Relaxed structures from a DFT study of these cases:
- tetrakis(dimethylamido)hafnium adsorbed on bare NiSi(010), in the setting Pnma, whose b is the shortest axis
- the reaction Hf(NMe2)4 → Hf(NMe2)3* + NMe2* (with further changes of bonds; Hf(NMe2)4 = tetrakis(dimethylamido)hafnium) on bare NiSi(010), in the setting Pnma, whose b is the shortest axis
- the reaction Hf(NMe2)4 → C8H23HfN4* + H* (by C-H scission; Hf(NMe2)4 = tetrakis(dimethylamido)hafnium) on bare NiSi(010), in the setting Pnma, whose b is the shortest axis

They can include metastable forms and reference structures, such as a clean host or a free molecule. Learned potentials proposed many of the starting structures, and made any amorphous part.

A slab (40 Ni and 40 Si atoms), relaxed in r2SCAN+rVV10 with the first 32 atoms held:
80
Lattice="10.1792 0 0 0 11.0949 0 0 0 30" pbc="T T F"
Si 4.181 0.468 6
Si 9.271 0.468 6
Si 1.636 2.305 6
Si 6.726 2.305 6
Ni 5.048 3.819 6
Ni 10.138 3.819 6
Ni 2.503 4.502 6
Ni 7.593 4.502 6
Si 4.181 6.016 6
Si 9.271 6.016 6
Si 1.636 7.853 6
Si 6.726 7.853 6
Ni 5.048 9.367 6
Ni 10.138 9.367 6
Ni 2.503 10.049 6
Ni 7.593 10.049 6
Ni 2.586 1.045 7.674
Ni 7.676 1.045 7.674
Ni 0.041 1.728 7.674
Ni 5.131 1.728 7.674
Si 3.453 3.242 7.674
Si 8.543 3.242 7.674
Si 0.908 5.079 7.674
Si 5.998 5.079 7.674
Ni 2.586 6.593 7.674
Ni 7.676 6.593 7.674
Ni 0.041 7.276 7.674
Ni 5.131 7.276 7.674
Si 3.453 8.79 7.674
Si 8.543 8.79 7.674
Si 0.908 10.626 7.674
Si 5.998 10.626 7.674
Si 4.18 5.852 9.196
Si 9.27 5.852 9.196
Si 1.635 8.017 9.196
Si 6.725 8.017 9.196
Si 4.164 0.571 9.425
Si 9.253 0.57 9.425
Si 1.619 2.203 9.425
Si 6.708 2.203 9.425
Ni 5.028 3.724 9.368
Ni 10.118 3.723 9.367
Ni 2.472 4.403 9.354
Ni 7.562 4.403 9.354
Ni 5.017 9.465 9.353
Ni 10.107 9.466 9.355
Ni 2.484 10.145 9.367
Ni 7.573 10.145 9.368
Ni 2.581 6.606 10.631
Ni 7.671 6.606 10.632
Ni 0.036 7.262 10.632
Ni 5.126 7.263 10.631
Si 0.878 5.157 10.909
Si 5.967 5.158 10.909
Si 3.423 8.711 10.909
Si 8.512 8.711 10.909
Si 3.486 3.318 11.163
Si 8.576 3.319 11.162
Si 6.03 10.549 11.162
Si 0.942 10.55 11.163
Ni 2.538 1.102 11.252
Ni 7.627 1.102 11.253
Ni 5.083 1.67 11.254
Ni 10.172 1.671 11.253
Ni 2.462 4.94 12.517
Ni 7.551 4.94 12.517
Ni 5.007 8.926 12.519
Ni 10.096 8.93 12.517
Si 4.125 0.001 12.617
Si 9.214 0.002 12.615
Si 1.581 2.771 12.617
Si 6.67 2.773 12.616
Ni 4.966 4.197 12.606
Ni 10.057 4.194 12.605
Si 4.26 6.422 12.585
Si 9.352 6.418 12.585
Si 1.715 7.449 12.584
Si 6.807 7.449 12.586
Ni 2.421 9.673 12.606
Ni 7.511 9.673 12.606

A slab (8 C, 24 H, 1 Hf, 4 N, 40 Ni and 40 Si atoms), relaxed in r2SCAN+rVV10 with the first 32 atoms held:
117
Lattice="10.1792 0 0 0 11.0949 0 0 0 30" pbc="T T F"
Si 4.181 0.468 6
Si 9.271 0.468 6
Si 1.636 2.305 6
Si 6.726 2.305 6
Ni 5.048 3.819 6
Ni 10.138 3.819 6
Ni 2.504 4.502 6
Ni 7.593 4.502 6
Si 4.181 6.016 6
Si 9.271 6.016 6
Si 1.636 7.853 6
Si 6.726 7.853 6
Ni 5.048 9.367 6
Ni 10.138 9.367 6
Ni 2.504 10.049 6
Ni 7.593 10.049 6
Ni 2.586 1.046 7.674
Ni 7.676 1.046 7.674
Ni 0.041 1.728 7.674
Ni 5.131 1.728 7.674
Si 3.453 3.242 7.674
Si 8.543 3.242 7.674
Si 0.908 5.079 7.674
Si 5.998 5.079 7.674
Ni 2.586 6.593 7.674
Ni 7.676 6.593 7.674
Ni 0.041 7.276 7.674
Ni 5.131 7.276 7.674
Si 3.453 8.79 7.674
Si 8.543 8.79 7.674
Si 0.908 10.626 7.674
Si 5.998 10.626 7.674
Si 4.169 5.823 9.166
Si 9.263 5.816 9.171
Si 1.634 8.052 9.169
Si 6.721 8.05 9.166
Ni 5.008 9.486 9.341
Ni 2.49 10.167 9.347
Si 4.178 0.591 9.442
Si 9.258 0.585 9.434
Si 1.616 2.185 9.423
Si 6.7 2.182 9.428
Ni 5.02 3.703 9.401
Ni 10.113 3.697 9.391
Ni 2.464 4.379 9.371
Ni 7.554 4.369 9.382
Ni 10.101 9.483 9.368
Ni 7.564 10.166 9.399
Ni 5.118 7.273 10.55
Ni 2.581 6.628 10.572
Ni 7.667 6.603 10.564
Ni 0.038 7.257 10.569
Si 0.883 5.174 10.872
Si 5.96 5.184 10.873
Si 3.431 8.733 10.886
Si 8.506 8.674 10.875
Ni 2.569 1.081 11.226
Si 8.532 3.242 11.193
Si 3.452 3.262 11.171
Si 1.032 10.53 11.168
Si 5.923 10.562 11.187
Ni 7.595 1.073 11.256
Ni 0.018 1.666 11.288
Ni 5.087 1.667 11.318
Ni 2.474 4.933 12.436
Ni 7.542 4.914 12.442
Si 9.206 11.018 12.429
Ni 10.069 4.16 12.528
Si 4.251 6.405 12.479
Si 9.342 6.386 12.516
Si 6.782 7.414 12.534
Ni 4.986 8.885 12.514
Ni 10.121 8.896 12.454
Ni 7.476 9.649 12.531
Ni 4.959 4.147 12.555
Si 1.726 7.41 12.567
Ni 2.464 9.627 12.628
Si 1.619 2.704 12.707
Si 4.143 0.056 12.826
Si 6.652 2.688 12.778
H 1.63 0.23 14.324
H 6.616 0.045 14.383
N 2.014 2.314 14.492
N 6.726 2.16 14.556
H 8.241 0.685 14.714
Hf 4.364 2.261 14.797
H 5.451 5.192 14.817
C 7.173 0.808 14.932
C 1.337 1.079 14.946
H 0.249 1.196 14.871
H 0.376 3.558 15.061
H 7.284 4.144 15.077
H 1.957 4.358 15.096
H 8.562 2.939 15.254
C 1.439 3.423 15.305
C 7.49 3.12 15.383
H 3.376 10.342 15.391
H 4.157 5.939 15.748
C 4.947 5.175 15.786
H 7.022 0.654 16.001
H 1.6 0.872 15.986
N 4.396 3.861 16.078
N 4.382 0.874 16.306
H 4.828 9.901 16.282
C 3.957 10.574 16.279
H 7.232 2.995 16.438
H 1.524 3.176 16.364
H 5.671 5.478 16.559
H 3.353 10.338 17.168
C 3.783 3.911 17.395
H 3.017 4.698 17.436
C 5.076 1.095 17.568
H 5.537 2.081 17.608
H 5.865 0.343 17.712
H 3.311 2.964 17.655
H 4.527 4.149 18.169
H 4.392 0.998 18.423

A slab (8 C, 24 H, 1 Hf, 4 N, 40 Ni and 40 Si atoms), relaxed in r2SCAN+rVV10 with the first 32 atoms held:
117
Lattice="10.1792 0 0 0 11.0949 0 0 0 30" pbc="T T F"
Si 4.181 0.468 6
Si 9.271 0.468 6
Si 1.636 2.305 6
Si 6.726 2.305 6
Ni 5.048 3.819 6
Ni 10.138 3.819 6
Ni 2.504 4.502 6
Ni 7.593 4.502 6
Si 4.181 6.016 6
Si 9.271 6.016 6
Si 1.636 7.853 6
Si 6.726 7.853 6
Ni 5.048 9.367 6
Ni 10.138 9.367 6
Ni 2.504 10.049 6
Ni 7.593 10.049 6
Ni 2.586 1.046 7.674
Ni 7.676 1.046 7.674
Ni 0.041 1.728 7.674
Ni 5.131 1.728 7.674
Si 3.453 3.242 7.674
Si 8.543 3.242 7.674
Si 0.908 5.079 7.674
Si 5.998 5.079 7.674
Ni 2.586 6.593 7.674
Ni 7.676 6.593 7.674
Ni 0.041 7.276 7.674
Ni 5.131 7.276 7.674
Si 3.453 8.79 7.674
Si 8.543 8.79 7.674
Si 0.908 10.626 7.674
Si 5.998 10.626 7.674
Si 4.177 5.817 9.164
Si 9.27 5.82 9.172
Si 1.621 8.044 9.165
Si 6.72 8.052 9.172
Ni 10.124 3.702 9.348
Ni 2.462 4.383 9.34
Si 4.155 0.589 9.426
Si 9.25 0.59 9.426
Si 1.631 2.183 9.442
Si 6.715 2.188 9.436
Ni 5.021 3.701 9.398
Ni 7.559 4.386 9.368
Ni 5.01 9.498 9.378
Ni 10.097 9.49 9.373
Ni 2.473 10.165 9.4
Ni 7.568 10.171 9.392
Ni 2.573 6.595 10.546
Ni 7.675 6.613 10.572
Ni 0.037 7.242 10.582
Ni 5.122 7.263 10.56
Si 0.885 5.136 10.888
Si 5.963 5.194 10.874
Si 3.415 8.685 10.866
Si 8.518 8.696 10.876
Ni 0.025 1.69 11.234
Si 3.386 3.307 11.18
Si 8.667 3.339 11.171
Si 0.901 10.608 11.175
Si 5.986 10.621 11.197
Ni 2.542 1.105 11.312
Ni 7.65 1.107 11.292
Ni 5.052 1.697 11.253
Si 6.66 2.852 12.432
Ni 4.993 8.943 12.438
Ni 10.108 8.943 12.446
Ni 4.933 4.22 12.534
Ni 2.447 4.982 12.508
Ni 7.576 4.975 12.456
Si 4.24 6.455 12.534
Si 1.725 7.471 12.476
Si 6.799 7.478 12.518
Ni 2.414 9.72 12.548
Ni 7.523 9.705 12.534
Ni 10.104 4.235 12.632
Si 9.369 6.452 12.576
Si 9.241 0.074 12.726
Si 4.1 0.08 12.767
Si 1.618 2.718 12.82
H 9.482 2.635 14.336
H 4.317 2.657 14.396
N 9.633 0.518 14.502
N 4.19 0.551 14.549
H 7.96 1.806 14.709
Hf 1.802 0.517 14.766
H 5.832 1.859 14.843
C 9.039 1.814 14.903
H 0.92 8.559 14.947
C 4.744 1.841 14.98
H 5.936 10.532 14.995
H 4.426 9.617 15.134
H 9.32 9.588 15.087
H 2.646 3.628 15.262
C 4.889 10.587 15.313
H 7.919 10.641 15.302
C 9.01 10.587 15.383
H 2.308 7.976 15.856
C 1.456 8.672 15.889
H 4.519 2 16.038
H 9.202 1.988 15.966
N 1.903 10.041 16.09
N 1.738 1.965 16.216
C 2.114 3.371 16.174
H 1.22 4.012 16.215
H 4.855 10.821 16.378
H 9.296 10.767 16.422
H 0.794 8.353 16.708
H 2.745 3.63 17.037
C 2.549 10.112 17.391
C 1.072 1.729 17.491
H 3.355 9.37 17.465
H 2.975 0.002 17.576
H 0.662 0.723 17.557
H 0.25 2.444 17.635
H 1.835 9.888 18.199
H 1.763 1.872 18.335

A slab (8 C, 24 H, 1 Hf, 4 N, 40 Ni and 40 Si atoms), relaxed in r2SCAN+rVV10 with the first 32 atoms held:
117
Lattice="10.1792 0 0 0 11.0949 0 0 0 30" pbc="T T F"
Si 4.181 0.468 6
Si 9.271 0.468 6
Si 1.636 2.305 6
Si 6.726 2.305 6
Ni 5.048 3.819 6
Ni 10.138 3.819 6
Ni 2.504 4.502 6
Ni 7.593 4.502 6
Si 4.181 6.016 6
Si 9.271 6.016 6
Si 1.636 7.853 6
Si 6.726 7.853 6
Ni 5.048 9.367 6
Ni 10.138 9.367 6
Ni 2.504 10.049 6
Ni 7.593 10.049 6
Ni 2.586 1.046 7.674
Ni 7.676 1.046 7.674
Ni 0.041 1.728 7.674
Ni 5.131 1.728 7.674
Si 3.453 3.242 7.674
Si 8.543 3.242 7.674
Si 0.908 5.079 7.674
Si 5.998 5.079 7.674
Ni 2.586 6.593 7.674
Ni 7.676 6.593 7.674
Ni 0.041 7.276 7.674
Ni 5.131 7.276 7.674
Si 3.453 8.79 7.674
Si 8.543 8.79 7.674
Si 0.908 10.626 7.674
Si 5.998 10.626 7.674
Si 4.182 5.82 9.167
Si 9.265 5.824 9.166
Si 1.616 8.056 9.175
Si 6.721 8.052 9.17
Ni 5.037 3.698 9.344
Ni 7.553 4.384 9.344
Si 4.183 0.575 9.421
Si 9.238 0.582 9.415
Si 1.627 2.196 9.42
Si 6.724 2.177 9.439
Ni 10.113 3.71 9.388
Ni 2.473 4.387 9.371
Ni 5.027 9.492 9.403
Ni 10.077 9.499 9.402
Ni 2.487 10.169 9.376
Ni 7.564 10.163 9.371
Ni 7.661 6.601 10.545
Ni 2.583 6.614 10.565
Ni 5.132 7.238 10.578
Ni 0 7.284 10.574
Si 5.971 5.132 10.881
Si 0.869 5.204 10.863
Si 3.428 8.692 10.862
Si 8.435 8.731 10.958
Ni 5.141 1.653 11.235
Ni 10.15 1.704 11.213
Si 3.599 3.309 11.162
Si 8.465 3.294 11.174
Si 0.905 10.635 11.171
Ni 2.578 1.092 11.25
Ni 7.656 1.094 11.298
Si 6.128 10.513 11.269
Si 1.591 2.812 12.416
Ni 2.489 4.943 12.422
Ni 5 8.927 12.446
Ni 10.112 9.004 12.427
Ni 10.04 4.18 12.504
Ni 7.527 4.959 12.506
Si 9.338 6.397 12.495
Si 6.743 7.347 12.485
Si 1.69 7.481 12.504
Ni 2.432 9.701 12.517
Ni 5.018 4.222 12.628
Si 4.248 6.44 12.562
Si 4.148 0.075 12.673
Si 9.216 0.118 12.779
Si 6.687 2.667 12.83
Ni 7.549 9.522 12.885
H 8.839 2.894 14.165
H 4.478 2.678 14.32
N 4.408 0.551 14.463
N 9.224 0.818 14.493
Hf 6.822 0.394 14.556
H 2.87 2.006 14.612
C 9.407 2.24 14.826
H 0.288 2.518 14.772
H 9.422 8.645 14.8
C 3.936 1.894 14.853
N 7.485 9.503 14.983
H 3.734 9.683 14.987
H 5.777 8.22 15.13
H 0.195 10.222 15.074
H 2.521 10.949 15.113
H 8.163 7.532 15.286
C 3.576 10.721 15.28
C 8.524 8.56 15.406
C 10.053 0.084 15.472
C 6.256 9.062 15.643
H 0.768 0.673 15.69
H 5.519 9.869 15.688
H 4.066 2.032 15.928
H 9.062 2.408 15.85
H 6.314 3.024 15.875
H 3.8 10.858 16.344
H 9.511 11.029 16.407
N 6.841 1.067 16.489
H 8.773 8.715 16.466
H 6.457 8.793 16.686
C 6.547 2.463 16.782
H 7.41 2.954 17.257
H 5.701 2.559 17.479
H 7.537 10.457 17.509
C 7.24 0.392 17.705
H 8.09 0.903 18.183
H 6.424 0.378 18.443

A slab (8 C, 24 H, 1 Hf, 4 N, 40 Ni and 40 Si atoms), relaxed in r2SCAN+rVV10 with the first 32 atoms held:
117
Lattice="10.1792 0 0 0 11.0949 0 0 0 30" pbc="T T F"
Si 4.181 0.468 6
Si 9.271 0.468 6
Si 1.636 2.305 6
Si 6.726 2.305 6
Ni 5.048 3.819 6
Ni 10.138 3.819 6
Ni 2.504 4.502 6
Ni 7.593 4.502 6
Si 4.181 6.016 6
Si 9.271 6.016 6
Si 1.636 7.853 6
Si 6.726 7.853 6
Ni 5.048 9.367 6
Ni 10.138 9.367 6
Ni 2.504 10.049 6
Ni 7.593 10.049 6
Ni 2.586 1.046 7.674
Ni 7.676 1.046 7.674
Ni 0.041 1.728 7.674
Ni 5.131 1.728 7.674
Si 3.453 3.242 7.674
Si 8.543 3.242 7.674
Si 0.908 5.079 7.674
Si 5.998 5.079 7.674
Ni 2.586 6.593 7.674
Ni 7.676 6.593 7.674
Ni 0.041 7.276 7.674
Ni 5.131 7.276 7.674
Si 3.453 8.79 7.674
Si 8.543 8.79 7.674
Si 0.908 10.626 7.674
Si 5.998 10.626 7.674
Si 4.163 5.797 9.156
Si 9.255 5.817 9.172
Si 1.626 8.045 9.162
Si 6.726 8.058 9.156
Si 4.157 0.571 9.397
Si 9.269 0.597 9.43
Si 6.706 2.201 9.392
Ni 5.014 3.691 9.387
Ni 10.136 3.698 9.368
Ni 2.485 4.345 9.437
Ni 7.532 4.386 9.379
Ni 5.006 9.485 9.361
Ni 10.104 9.494 9.368
Ni 2.469 10.174 9.386
Ni 7.58 10.173 9.373
Si 1.644 2.157 9.473
Ni 5.114 7.257 10.509
Ni 2.576 6.61 10.574
Ni 7.634 6.606 10.555
Ni 0.034 7.264 10.562
Si 0.87 5.18 10.869
Si 3.412 8.699 10.858
Si 8.497 8.685 10.872
Si 5.876 5.164 10.953
Ni 7.613 1.127 11.217
Ni 5.088 1.617 11.213
Si 8.623 3.323 11.16
Si 6.028 10.54 11.176
Si 0.98 10.579 11.189
Ni 0.014 1.678 11.285
Si 3.613 3.357 11.312
Ni 2.579 1.145 11.435
Si 6.566 2.911 12.396
Ni 7.574 4.983 12.426
Ni 4.996 8.867 12.448
Ni 2.468 4.946 12.478
Si 9.32 6.513 12.538
Si 4.178 6.57 12.467
Si 6.767 7.39 12.532
Ni 10.105 8.909 12.461
Si 9.162 11.053 12.503
Ni 10.04 4.302 12.584
Si 1.698 7.426 12.564
Ni 2.451 9.64 12.586
Ni 7.497 9.604 12.598
Si 1.52 2.791 12.71
Si 4.186 11.086 12.709
Ni 4.989 4.43 12.963
H 1.341 0.382 14.22
H 6.636 1.206 14.274
N 4.632 0.496 14.488
H 6.486 10.56 14.538
N 1.552 2.451 14.598
Hf 3.784 2.584 14.64
C 6.073 0.447 14.822
H 10.051 1.19 14.775
C 0.959 1.136 14.912
H 9.892 3.442 14.954
N 4.936 4.349 14.984
H 1.134 4.495 14.986
H 6.738 5.448 15.113
H 6.944 3.706 15.21
H 3.046 5.272 15.249
H 2.92 10.51 15.173
C 0.765 3.51 15.272
H 4.441 9.627 15.254
H 4.409 6.356 15.422
C 3.981 10.61 15.401
C 6.293 4.528 15.512
C 4.067 5.335 15.637
H 6.211 0.581 15.896
H 1.165 0.82 15.935
H 0.808 3.41 16.357
H 4.103 10.937 16.435
H 6.276 4.599 16.606
N 3.704 2.34 16.696
H 5.82 2.507 16.749
H 4.053 5.174 16.723
H 1.686 2.036 17.259
C 4.969 2.368 17.412
C 2.685 2.031 17.675
H 5.132 1.423 17.956
H 2.849 1.041 18.133
H 4.996 3.173 18.162
H 2.702 2.762 18.499

A slab (8 C, 24 H, 1 Hf, 4 N, 40 Ni and 40 Si atoms), relaxed in r2SCAN+rVV10 with the first 32 atoms held:
117
Lattice="10.1792 0 0 0 11.0949 0 0 0 30" pbc="T T F"
Si 4.181 0.468 6
Si 9.271 0.468 6
Si 1.636 2.305 6
Si 6.726 2.305 6
Ni 5.048 3.819 6
Ni 10.138 3.819 6
Ni 2.504 4.502 6
Ni 7.593 4.502 6
Si 4.181 6.016 6
Si 9.271 6.016 6
Si 1.636 7.853 6
Si 6.726 7.853 6
Ni 5.048 9.367 6
Ni 10.138 9.367 6
Ni 2.504 10.049 6
Ni 7.593 10.049 6
Ni 2.586 1.046 7.674
Ni 7.676 1.046 7.674
Ni 0.041 1.728 7.674
Ni 5.131 1.728 7.674
Si 3.453 3.242 7.674
Si 8.543 3.242 7.674
Si 0.908 5.079 7.674
Si 5.998 5.079 7.674
Ni 2.586 6.593 7.674
Ni 7.676 6.593 7.674
Ni 0.041 7.276 7.674
Ni 5.131 7.276 7.674
Si 3.453 8.79 7.674
Si 8.543 8.79 7.674
Si 0.908 10.626 7.674
Si 5.998 10.626 7.674
Si 4.15 0.453 9.322
Si 6.714 2.311 9.311
Ni 5.036 3.812 9.324
Ni 7.585 4.504 9.347
Si 4.19 5.996 9.309
Si 6.744 7.843 9.35
Si 1.602 7.876 9.326
Ni 5.044 9.35 9.306
Ni 7.592 10.046 9.329
Ni 2.48 10.067 9.337
Si 9.283 0.477 9.357
Si 1.624 2.285 9.367
Ni 10.128 3.822 9.425
Ni 2.5 4.496 9.365
Si 9.232 6.05 9.358
Ni 10.119 9.377 9.365
Ni 5.119 1.695 10.95
Si 0.915 5.211 10.936
Ni 2.62 6.646 10.938
Ni 7.64 1.017 10.963
Si 8.487 3.145 10.981
Si 3.467 3.216 11.014
Si 6.003 5.097 10.991
Ni 5.135 7.267 10.961
Si 3.487 8.8 10.972
Si 8.505 8.796 11.034
Si 0.937 10.648 11.031
Si 5.985 10.588 10.979
Ni 2.587 1.089 11.114
Ni 0.058 1.7 11.111
Ni 7.672 6.61 11.113
Ni 0.003 7.278 11.091
Ni 10.117 3.857 12.379
Ni 2.448 4.595 12.435
Ni 5.021 3.832 12.512
Ni 7.544 4.399 12.499
Si 1.697 7.977 12.532
Ni 10.102 9.368 12.513
Ni 2.513 10.049 12.536
Si 9.2 0.322 12.566
Si 4.27 0.363 12.593
Si 6.663 2.276 12.641
Si 4.221 5.969 12.613
Ni 4.995 9.348 12.568
Ni 7.483 10.032 12.58
Si 1.666 2.47 12.738
Si 9.243 5.917 12.729
Si 6.671 7.91 12.665
N 1.831 2.228 14.572
N 9.301 6.129 14.589
H 7.59 4.847 14.718
H 0.295 0.78 14.79
H 3.841 1.57 14.797
H 8.614 1.956 14.846
H 3.637 3.338 14.757
H 1.936 0.128 14.858
Hf 0.53 4.222 14.909
H 7.249 6.577 14.941
H 0.489 7.732 14.871
H 2.422 6.915 14.966
H 8.965 8.183 15.002
C 1.304 0.981 15.148
C 3.197 2.403 15.111
C 7.973 5.78 15.154
C 9.698 7.398 15.228
C 8.512 2.268 15.887
H 3.72 6.204 15.91
C 2.642 6.422 15.913
H 7.473 2.608 16.016
N 1.868 5.209 16.074
H 1.285 1.061 16.24
H 3.159 2.403 16.202
N 9.452 3.32 16.217
H 8.057 5.65 16.235
H 9.75 7.256 16.312
H 8.656 1.382 16.524
H 2.442 7.131 16.731
C 2.226 4.574 17.333
H 3.306 4.379 17.377
H 1.712 3.618 17.467
C 9.265 3.746 17.592
H 8.207 3.977 17.782
H 9.844 4.642 17.818
H 1.972 5.215 18.19
H 9.555 2.96 18.305

A slab (8 C, 24 H, 1 Hf, 4 N, 40 Ni and 40 Si atoms), relaxed in r2SCAN+rVV10 with the first 32 atoms held:
117
Lattice="10.1792 0 0 0 11.0949 0 0 0 30" pbc="T T F"
Si 4.181 0.468 6
Si 9.271 0.468 6
Si 1.636 2.305 6
Si 6.726 2.305 6
Ni 5.048 3.819 6
Ni 10.138 3.819 6
Ni 2.504 4.502 6
Ni 7.593 4.502 6
Si 4.181 6.016 6
Si 9.271 6.016 6
Si 1.636 7.853 6
Si 6.726 7.853 6
Ni 5.048 9.367 6
Ni 10.138 9.367 6
Ni 2.504 10.049 6
Ni 7.593 10.049 6
Ni 2.586 1.046 7.674
Ni 7.676 1.046 7.674
Ni 0.041 1.728 7.674
Ni 5.131 1.728 7.674
Si 3.453 3.242 7.674
Si 8.543 3.242 7.674
Si 0.908 5.079 7.674
Si 5.998 5.079 7.674
Ni 2.586 6.593 7.674
Ni 7.676 6.593 7.674
Ni 0.041 7.276 7.674
Ni 5.131 7.276 7.674
Si 3.453 8.79 7.674
Si 8.543 8.79 7.674
Si 0.908 10.626 7.674
Si 5.998 10.626 7.674
Si 9.278 5.838 9.182
Si 4.191 5.851 9.207
Si 1.609 8.043 9.158
Si 6.699 8.021 9.2
Ni 7.57 4.403 9.349
Si 4.154 0.6 9.439
Si 9.257 0.584 9.427
Si 1.635 2.182 9.45
Si 6.713 2.211 9.407
Ni 5.027 3.71 9.376
Ni 10.128 3.711 9.354
Ni 2.474 4.393 9.35
Ni 5.023 9.493 9.413
Ni 10.096 9.485 9.36
Ni 2.481 10.164 9.389
Ni 7.571 10.155 9.365
Ni 2.541 6.603 10.53
Ni 7.686 6.611 10.601
Ni 0.029 7.255 10.612
Ni 5.121 7.24 10.683
Si 3.405 8.67 10.847
Si 0.866 5.145 10.901
Si 5.984 5.171 10.863
Si 8.517 8.72 10.896
Ni 7.644 1.134 11.229
Si 3.452 3.327 11.165
Si 8.636 3.363 11.172
Si 0.946 10.574 11.183
Si 6.017 10.636 11.171
Ni 2.556 1.12 11.346
Ni 0.011 1.685 11.252
Ni 5.083 1.715 11.26
Si 6.671 2.861 12.502
Ni 2.502 5.011 12.486
Ni 7.545 4.997 12.514
Si 1.746 7.454 12.485
Si 6.784 7.47 12.503
Ni 4.993 8.949 12.471
Ni 10.112 8.919 12.493
Si 9.207 0.018 12.612
Ni 4.955 4.255 12.563
Si 9.341 6.48 12.601
Ni 2.497 9.671 12.572
Ni 7.497 9.692 12.582
Si 1.568 2.829 12.66
Ni 10.06 4.268 12.654
Si 4.176 0.081 12.771
Si 4.314 6.463 12.983
H 6.651 0.119 14.449
N 4.546 0.364 14.553
H 6.106 1.796 14.641
H 1.451 10.376 14.593
C 5.908 0.753 14.937
H 2.584 1.071 14.94
N 4.288 6.764 14.897
H 3.839 2.32 14.96
Hf 4.323 9.081 15.002
H 6.39 6.491 15.105
H 7.397 8.558 15.143
C 3.611 1.28 15.231
H 3.016 5.086 15.211
H 2.181 6.647 15.179
H 5.433 5.039 15.387
C 3.089 6.142 15.504
C 5.461 6.126 15.539
H 0.547 9.167 15.493
C 1.345 9.919 15.585
H 6.026 0.678 16.02
N 2.591 9.324 16.019
C 7.215 8.918 16.159
H 3.704 1.166 16.316
H 7.82 9.828 16.292
H 1.004 10.698 16.284
N 5.807 9.19 16.389
H 3.162 6.198 16.593
H 5.454 6.347 16.611
H 7.597 8.162 16.861
C 2.44 8.747 17.343
H 1.62 8.017 17.362
H 3.349 8.231 17.662
C 5.619 9.723 17.726
H 4.601 10.085 17.874
H 6.3 10.569 17.907
H 2.213 9.52 18.092
H 5.833 8.971 18.5

A slab (8 C, 24 H, 1 Hf, 4 N, 40 Ni and 40 Si atoms), relaxed in r2SCAN+rVV10 with the first 32 atoms held:
117
Lattice="10.1792 0 0 0 11.0949 0 0 0 30" pbc="T T F"
Si 4.181 0.468 6
Si 9.271 0.468 6
Si 1.636 2.305 6
Si 6.726 2.305 6
Ni 5.048 3.819 6
Ni 10.138 3.819 6
Ni 2.504 4.502 6
Ni 7.593 4.502 6
Si 4.181 6.016 6
Si 9.271 6.016 6
Si 1.636 7.853 6
Si 6.726 7.853 6
Ni 5.048 9.367 6
Ni 10.138 9.367 6
Ni 2.504 10.049 6
Ni 7.593 10.049 6
Ni 2.586 1.046 7.674
Ni 7.676 1.046 7.674
Ni 0.041 1.728 7.674
Ni 5.131 1.728 7.674
Si 3.453 3.242 7.674
Si 8.543 3.242 7.674
Si 0.908 5.079 7.674
Si 5.998 5.079 7.674
Ni 2.586 6.593 7.674
Ni 7.676 6.593 7.674
Ni 0.041 7.276 7.674
Ni 5.131 7.276 7.674
Si 3.453 8.79 7.674
Si 8.543 8.79 7.674
Si 0.908 10.626 7.674
Si 5.998 10.626 7.674
Si 4.152 5.803 9.168
Si 9.242 5.802 9.161
Si 1.644 8.039 9.151
Si 6.725 8.05 9.159
Ni 10.104 9.471 9.327
Si 4.157 0.578 9.404
Si 9.268 0.56 9.392
Si 6.705 2.195 9.378
Ni 5.022 3.7 9.411
Ni 10.132 3.703 9.362
Ni 5.011 9.494 9.376
Ni 2.483 10.162 9.371
Ni 7.565 10.172 9.364
Si 1.644 2.165 9.451
Ni 2.461 4.353 9.453
Ni 7.545 4.359 9.468
Ni 0.027 7.278 10.494
Ni 5.11 7.27 10.522
Ni 2.546 6.601 10.594
Ni 7.652 6.621 10.589
Si 3.399 8.694 10.866
Si 8.505 8.717 10.859
Si 0.786 5.18 10.96
Si 5.897 5.212 10.966
Ni 7.631 1.125 11.183
Ni 0.032 1.603 11.202
Ni 5.06 1.64 11.239
Si 0.983 10.543 11.15
Si 6.027 10.565 11.196
Si 3.535 3.332 11.305
Si 8.903 3.429 11.293
Ni 2.562 1.134 11.383
Si 6.634 3.003 12.118
Ni 2.447 4.927 12.48
Ni 7.658 5.032 12.499
Si 4.184 6.528 12.464
Si 9.315 6.659 12.463
Ni 4.984 8.886 12.453
Ni 10.115 8.912 12.452
Si 9.179 11.061 12.484
Si 1.71 7.43 12.576
Si 6.754 7.427 12.554
Ni 2.438 9.645 12.595
Ni 7.509 9.621 12.599
Si 4.155 0.003 12.719
Si 1.351 2.806 12.651
Ni 4.997 4.367 12.898
Ni 10.089 4.533 13.036
H 8.642 4.596 13.713
H 6.551 1.306 14.115
H 1.384 0.35 14.329
N 4.597 0.547 14.495
N 1.404 2.452 14.465
H 6.488 10.688 14.531
Hf 3.604 2.574 14.57
H 10.014 1.073 14.736
C 0.442 3.584 14.725
C 6.054 0.579 14.756
C 0.914 1.145 14.918
N 4.888 4.22 14.919
H 9.749 3.167 15.23
H 6.801 3.345 15.181
H 6.78 5.1 15.237
H 3.072 5.285 15.191
H 2.967 10.486 15.247
H 4.534 9.676 15.276
H 0.897 4.352 15.356
H 4.519 6.262 15.367
C 4.029 10.635 15.435
C 6.223 4.203 15.527
C 4.098 5.271 15.576
H 6.25 0.804 15.806
H 1.107 0.98 15.978
H 4.17 10.97 16.463
N 3.304 2.44 16.608
H 6.154 4.177 16.62
H 4.073 5.106 16.66
H 5.377 2.121 16.91
H 1.258 2.896 16.886
C 4.458 2.274 17.473
C 2.155 2.681 17.457
H 4.331 1.407 18.141
H 1.951 1.818 18.111
H 4.614 3.15 18.121
H 2.336 3.541 18.12
